| Crystal | Symmetry | Method | Result |
|---|---|---|---|
| Mg$_{14}$CoSb | P$\bar{6}$m2 | r²SCAN | mean net atomic charge of Co from Bader analysis -3.92 e; mean net atomic charge of Sb from Bader analysis -2.65 e |
| Ca$_{2}$NbO$_{4}$ | Pbam | r²SCAN | mean net atomic charge of Ca from Bader analysis 1.56 e; mean net atomic charge of Nb from Bader analysis 2.40 e; mean net atomic charge of O from Bader analysis -1.38 e |
| NiPd$_{8}$Cu$_{2}$ | C2/m | r²SCAN | mean net atomic charge of Ni from Bader analysis 0.44 e; mean net atomic charge of Pd from Bader analysis -0.12 e; mean net atomic charge of Cu from Bader analysis 0.27 e |
| Ba$_{3}$As | R$\bar{3}$m | r2SCAN+rVV10 | mean net atomic charge of Ba from Bader analysis 0.63 e; mean net atomic charge of As from Bader analysis -1.87 e |
| Cs3AcNp2Te6 | C2/m | r2SCAN+rVV10 | mean net atomic charge of Cs from Bader analysis 0.76 e; mean net atomic charge of Ac from Bader analysis 1.91 e; mean net atomic charge of Np from Bader analysis 1.70 e; mean net atomic charge of Te from Bader analysis -1.26 e |